Simulation summary

When Ta2NbPO10 [Pmm2] is calculated with PBEsol (remark: doubtful), the conduction-band effective mass is 0.83 m₀.
When ZnSnO2 [P4mm] is calculated with vdW-DF-cx, the conduction-band effective mass is 0.50 m₀.
When Hf3ZrO8 [I-42m] (+2.4% biaxial strain in the (100) plane) is calculated with PBE, the conduction-band effective mass is 1.42 m₀.
We ran LDA on Cd3PbSe4 [R3m, No. 160] and found that its conduction-band effective mass is 0.20 m₀.
We ran LDA on lonsdaleite (C) [P63/mmc] (at 2 GPa) and found that its conduction-band effective mass is 0.37 m₀. When C (diamond, Fd-3m) at ambient pressure is measured, the electron mass is 0.386 m_e (single crystal, conductivity, time-resolved cyclotron resonance).
We ran PBEsol on Li8O3S [P-42m] and found that its conduction-band effective mass is 0.46 m₀.
We ran optB88-vdW on BGa2N4Sc [P3m1, No. 156] (on the lattice of Ga2AlBN4) and found that its conduction-band effective mass is 0.60 m₀.
We ran PBEsol on lanthanum niobate [P-4m2, No. 115] (remark: doubtful) and found that its conduction-band effective mass is 0.62 m₀.
When HfGeO4 [Cmmm] is calculated with TPSS, the conduction-band effective mass is 0.32 m₀.
We ran LAK on an isolated sheet of silicon phosphide (-2% biaxial strain in its plane) (remark: doubtful) and found that its conduction-band effective mass is 0.57 m₀.
We ran r2SCAN on ordered BaZr0.5Ti0.5O3 [P4/mmm, No. 123] (-1% biaxial strain in the (110) plane) and found that its conduction-band effective mass is 0.66 m₀.
We ran LAK on CdSnO3 [C2/m] (-1% biaxial strain in the (001) plane) and found that its conduction-band effective mass is 0.22 m₀.
When ordered PbHf0.5Ti0.5O3 [Amm2, No. 38] is calculated with PBE (remark: doubtful), the conduction-band effective mass is 0.70 m₀.
We ran PBE on 24R-silicon carbide and found that its conduction-band effective mass is 0.46 m₀. Measurements on SiC (α, P63mc) find an electron mass of 0.6 m_e (averaged effective mass).
When ordered Sr0.5Ca0.5ZrO3 [P4/mmm, No. 123] is calculated with mBJ, the conduction-band effective mass is 0.61 m₀.
We ran GLLB-SC on vanadyl arsenate [P-1, No. 2] (+3% biaxial strain in the (001) plane) (remark: doubtful) and found that its conduction-band effective mass is 5.94 m₀.
We ran PBE+D3(BJ) on ordered In0.75Ga0.125Al0.125P [Pm, No. 6] and found that its conduction-band effective mass is 0.12 m₀.
When ordered GeS0.25Se0.75 [Pm, No. 6] (-0.5% uniaxial strain along [001]) is calculated with rev-vdW-DF2, the conduction-band effective mass is 0.24 m₀.
When In2N5Sc2Y [R-3m, No. 166] (+1% biaxial strain in the (11-20) plane) is calculated with PBE (remark: doubtful), the conduction-band effective mass is 0.56 m₀.
We ran PBEsol on ordered In0.5Ga0.5N [Cm, No. 8] and found that its conduction-band effective mass is 0.06 m₀.
When lanthanum phosphate [Cmcm, No. 63] is calculated with LDA (remark: doubtful), the conduction-band effective mass is 5.14 m₀.
When ZrCoP [F-43m] is calculated with r2SCAN (remark: doubtful), the conduction-band effective mass is 2.54 m₀.
When Al2LaLuO6 [R32, No. 155] (+1.2% biaxial strain in the (0001) plane) is calculated with PBE, the conduction-band effective mass is 1.90 m₀.
When Cu3In2O6Sc [C2/m, No. 12] is calculated with PBE, the conduction-band effective mass is 0.59 m₀.